compound	case	theory	remark	result
a-InGaZnO (In:Ga:Zn = 5:1:6)	O atom (neighbours Zn at 1.91 Å (which has 4 O), Zn at 1.95 Å (4 O), Zn at 1.96 Å (5 O), Zn at 2.34 Å (5 O)), sample 1, generated by quenching, no defect introduced	r2SCAN ΔSCF	not checked against measurements; a learned potential made the glass	core-level O 1s binding-energy shift (relative to its element's mean in the defect-free film) -0.47 eV
rutile-type TiO2 with 1 substitutional Ca on the Ti sublattice and 1 vacancy on the O sublattice per 8-formula-unit cell	clamped single-domain crystal at 0 K, lowest-energy atomic arrangement found, optimized at zero stress, space group Cm, referred to ideal rutile axes a ≤ b	DFT (PBEsol)	the same calculation in r2SCAN+rVV10 missed its lab check; undoped rutile TiO2 comes out much too soft	lowest principal static permittivity 13.5; middle principal static permittivity 30.9; highest principal static permittivity 47.4
a-InGaZnO (In:Ga:Zn = 1:3:2)	O atom (bonded to 1 In and 2 Ga; 3.95 Å from the defect) at interstitial H (charge -1; as H on metal; nearest metals Zn at 1.7 Å, Zn at 1.7 Å, Zn at 2.4 Å, Zn at 3.1 Å and In at 3.1 Å)	HSE06 on r2SCAN geometries	such values missed their lab check; a learned potential made the glass; usually not the lowest form at this charge	quadrupole coupling C_Q of ¹⁷O 5.24 MHz
gas-phase reaction e + WO(NH2)2 → W(NH2)2 + O⁺ + 2e	-	ωB97M-V//ωB97X-D3(BJ)	not checked against measurements; a ground state's spin is unsure	thermochemical threshold energy at 0 K 21.79 eV